Ti$_3$NbIr$_2$ (space group Cmmm, no. 65) | DFT-r2SCAN (remark: metallic, and in good metals electrons carry most of the heat) | carrier thermal conductivity at 300 K according to the Wiedemann–Franz law 41 W m⁻¹ K⁻¹ | B/G 2.16 | longitudinal wave speed c$_L$ 5.49 km s⁻¹ | sound velocity v$_T$ (shear mode) 2.93 km s⁻¹ | v$_m$ 3.28 km s⁻¹ | Debye temp. 393 K | κ$_L$,min 1.0 W m⁻¹ K⁻¹
Sc$_2$AuSn (space group I4/mmm, no. 139) | DFT-r2SCAN | Fermi-level density of states g(E$_F$) in the presence of SOC 0.63 per eV per atom
TiIr4Al3 (space group I4/mmm) | DFT-r2SCAN | imaginary part of the dielectric constant due to interband transitions at 0.5 eV 23 | imaginary part of the dielectric constant due to interband transitions at 0.75 eV 7.4 | imaginary part of the dielectric constant due to interband transitions at 1 eV 9.4 | imaginary part of the dielectric constant due to interband transitions at 1.25 eV 13 | imaginary part of the dielectric constant due to interband transitions at 1.5 eV 13 | imaginary part of the dielectric constant due to interband transitions at 2 eV 15
AgPdAuF$_6$ (space group P4$_2$nm, no. 102) | DFT-r2SCAN | Bader volume averaged over Ag sites 19.0 Å^3 | Bader volume averaged over Pd sites 11.5 Å^3 | Bader volume averaged over Au sites 21.3 Å^3 | Bader volume averaged over F sites 13.9 Å^3
V$_5$MoCr$_4$ (space group P4/mmm, no. 123) | DFT-r2SCAN | maximum integrated spin magnetization within an atomic sphere 1.70 μB
TiMoB$_3$ (space group Cmcm, no. 63) | DFT-r2SCAN | magnitude of the Mo quadrupole coupling constant 1.81 MHz | highest pure quadrupole resonance frequency of molybdenum 0.537 MHz
Sr$_5$InAl$_8$ (space group R$\bar{3}$m, no. 166) | DFT-r2SCAN | minimum Al–Al interatomic distance 2.70 angstrom | shortest In–Al distance 3.01 angstrom | shortest Sr–Al distance 3.32 angstrom
AsO2 (space group C2/c) | DFT-r2SCAN | electron DOS effective mass 1.7 m_0 | conduction band effective density of states N$_c$ at 300 K 5.4e+19 cm⁻³ | gap to the next-higher conduction band 1.93 eV | effective hole mass 2.1 m_0 | m$_h$* (DOS) 3.2 m_0 | effective density of states in the valence band at 300 K 1.4e+20 cm⁻³
Ca$_6$Ag$_3$Zn (space group P2$_1$/m, no. 11) | DFT-r2SCAN | formation energy per atom -0.2 eV per atom
CsNpPuO$_6$ (space group C2/m, no. 12) | r2SCAN shifted to the HSE06 gap | refractive index in the long-wavelength limit 2.12 | electronic part of the relative permittivity (ε$_{el}$) 4.50 | real refractive index (589 nm) 2.25 | double refraction at long wavelengths 0.174 | birefringence at a wavelength of 589 nm 0.270 | direct absorption edge (α = 1 μm⁻¹) 2.62 eV
WP$_4$O$_{12}$ (space group C2/c, no. 15) | r2SCAN+U | E above hull 10 meV per atom | mass density 3.57 g/cm3
K$_3$TlNp$_2$S$_6$ (space group C2/m, no. 12) | DFT-HSE06 | calculated direct gap E$_g$^dir 1.53 eV
C$_{13}$H$_9$N$_5$O$_5$Zn (space group C2/c, no. 15) | r2SCAN+rVV10 | electron DOS effective mass 7.9 m_0 | conduction band effective density of states N$_c$ at 300 K 5.6e+20 cm⁻³ | gap to the next-higher conduction band 0.03 eV | effective hole mass 7.9 m_0 | m$_h$* (DOS) 8.5 m_0 | effective density of states in the valence band at 300 K 6.2e+20 cm⁻³
CaInTaO$_5$ (space group C2/c, no. 15) | DFT-r2SCAN | effective mass of electrons along the crystallographic b axis 0.44 m_0 | m$_e$* (⊥ bc) 0.47 m_0 | electron effective mass along the c axis 0.79 m_0
Ag$_4$In (space group I4/m, no. 87) | DFT-r2SCAN | unscreened plasma frequency 8.29 eV | root mean square (RMS) electron velocity on the Fermi surface 13.2 ×10⁵ m/s | ρ$_0$ × λ 9.77 ×10⁻¹⁶ Ω m² | lowest Drude plasma frequency 8.21 eV | ω$_p$,max 8.33 eV | product of resistivity and electron mean free path along the most favourable axis 9.75 ×10⁻¹⁶ Ω m²
Na$_3$Eu(CO$_3$)$_3$ (space group Ama2, no. 40) | DFT-r2SCAN | total magnetic moment per atom 0.4 μB per atom
C$_{11}$H$_{10}$CdN$_2$O$_5$ (space group P$\bar{1}$, no. 2) | r2SCAN+rVV10 | formation energy per atom -0.4 eV per atom
SrAg$_3$Co$_4$O$_{12}$ (space group Im$\bar{3}$, no. 204) | r2SCAN+U | shortest Co–O distance 1.95 angstrom | shortest Ag–O distance 2.02 angstrom | shortest Sr–O distance 2.63 angstrom
GdPaO$_4$ (space group R$\bar{3}$m, no. 166), 155Gd Mössbauer spectrum | DFT-r2SCAN | δ(Gd) relative to the SmPd$_3$ source 0.60 mm/s | Gd quadrupole coupling constant 0.18 mm/s | V$_{zz}$(Gd) 0.41 ×10²¹ V/m² | asymmetry parameter of the electric field gradient at Gd 0.01
Zr$_5$AgBi$_3$ (space group P6$_3$/mcm, no. 193) | DFT-r2SCAN | mean atomic volume 23 Å^3/atom
CsTlMnCl$_4$ (space group P2$_1$/m, no. 11) | r2SCAN+U+rVV10 | mean atomic volume 31 Å^3/atom
V$_3$GaN (space group Pm$\bar{3}$m, no. 221) | DFT-r2SCAN | Bader volume averaged over V sites 10.9 Å^3 | Bader volume averaged over Ga sites 19.3 Å^3 | Bader volume averaged over N sites 9.8 Å^3
Rb$_4$FeS$_4$ (space group P4$_2$/nmc, no. 137) | r2SCAN+rVV10 | E above hull 69 meV per atom | E$_{coh}$ 3.39 eV per atom | mass density 3.10 g/cm3
La5Au3Al17 (space group I4mm) | DFT-r2SCAN | real part ε$_1$ of the complex permittivity for 633 nm light -3.4 | imaginary dielectric function ε$_2$(633 nm) 26